Computed values

Task: estimate the PET-MAD-S 1.6 (machine-learned potential) result for HgCu2SbS4 (space group I-42m).
Answer: lowest zone-center optical phonon frequency (negative if imaginary) 45.86 cm⁻¹

Task: estimate the CHGNet 0.3.0 (machine-learned potential) result for NO2PbV (space group No. 123).
Answer: lowest zone-center optical phonon frequency (negative if imaginary) -391.6 cm⁻¹

Q: What does DFT-r2SCAN give for AlB2-type chromium diboride (space group No. 191) (under biaxial strain of +3% in the (0001) plane, other dimensions fixed) (remark: doubtful)?
A: The lowest zone-center optical phonon frequency (negative if imaginary) is 378.5 cm⁻¹.

Q: What does MACE-MPA-0 (machine-learned potential) give for Co3Pd2Ru2 (space group No. 12)?
A: The lowest zone-center optical phonon frequency (negative if imaginary) is 115.5 cm⁻¹.

Task: estimate the PET-MAD-S 1.6 (machine-learned potential) result for CsAsH (space group C2/m).
Answer: lowest zone-center optical phonon frequency (negative if imaginary) 40.69 cm⁻¹

Q: What does rev-vdW-DF2 give for CuPd2Sn (space group No. 123)?
A: The lowest zone-center optical phonon frequency (negative if imaginary) is 93.03 cm⁻¹.

Task: estimate the SevenNet-0 (machine-learned potential) result for sodium tetrafluoroaurate(III) (NaAuF4) (space group No. 123).
Answer: lowest zone-center optical phonon frequency (negative if imaginary) -112.8 cm⁻¹

Q: What does vdW-DF-C09 give for AuHSe (space group No. 2)?
A: The lowest zone-center optical phonon frequency (negative if imaginary) is 88.00 cm⁻¹.

Task: estimate the SevenNet-l3i5 (machine-learned potential) result for BaSrCu2Se2F2 (space group P4mm).
Answer: lowest zone-center optical phonon frequency (negative if imaginary) 26.25 cm⁻¹

Q: What does PET-MAD-S 1.6+D3(BJ) (machine-learned potential) give for C4H5BrN2O (space group P-1) (at 1 GPa)?
A: The lowest zone-center optical phonon frequency (negative if imaginary) is 43.31 cm⁻¹.

Q: What does PET-OMat-S (machine-learned potential) give for Fe6GeZn (space group No. 123)?
A: The lowest zone-center optical phonon frequency (negative if imaginary) is 145.1 cm⁻¹.

Q: What does DFT-PBEsol give for Hg2P4SiSn (space group No. 82)?
A: The lowest zone-center optical phonon frequency (negative if imaginary) is 38.40 cm⁻¹.